DFT results

H on Sb's site in zinc-blende GaSb in F-43m (neutral, H relaxed off the site, like an interstitial beside a vacancy) was studied in r2SCAN, where its distance of the hydrogen atom from its nominal lattice position equals 1.14 Å.